Compound	Space group	Method	Result
Mn₂CrGe	No. 225	DFT-r2SCAN	μ0M 0.79 T; spin polarization ratio at the Fermi level -49 %
tantalite (ferrous tantalate)	-	r2SCAN+U	μ0M 0.45 T
Ni₅Rh₅Pt₂	No. 12	DFT-r2SCAN	μ0M 0.73 T; spin polarization ratio at the Fermi level -37 %
Cu6FeGeS8	F-43m	DFT-r2SCAN	μ0M 0.085 T; spin polarization ratio at the Fermi level 42 %
Tl₂CeU₂S₆	No. 12	r2SCAN+rVV10	μ0M 0.22 T; spin polarization ratio at the Fermi level 100 %
Y₅NiSe₄	No. 87	DFT-r2SCAN	μ0M 0.042 T; spin polarization ratio at the Fermi level -53 %
Y₄MgPt	No. 216	DFT-r2SCAN	μ0M 0.034 T; spin polarization ratio at the Fermi level -14 %
MgMn₅Ti(PO₄)₆	No. 1	r2SCAN+U	μ0M 0.075 T
Ba₂Ag	No. 12	DFT-r2SCAN	μ0M 0.014 T; spin polarization ratio at the Fermi level 1 %
Ra₂AmSbO₆	No. 166	DFT-r2SCAN	μ0M 0.43 T
Mo₂O₂(PO₄)(P₂O₇)	No. 9	r2SCAN+U	μ0M 0.042 T
Ni5PtSe8	F-43m	DFT-r2SCAN	μ0M 0.034 T; spin polarization ratio at the Fermi level 28 %
CaCl₃F₁₂	No. 161	DFT-r2SCAN	μ0M 0.042 T; spin polarization ratio at the Fermi level -100 %
C₈H₁₀CuN₄O₆	No. 2	r2SCAN+rVV10	μ0M 0.044 T
TaRuPt2	I4/mmm	DFT-r2SCAN	μ0M 0.22 T; spin polarization ratio at the Fermi level 1 %
Cs₂Mg₃ScF₁₂	No. 166	DFT-r2SCAN	μ0M 0.041 T; spin polarization ratio at the Fermi level -100 %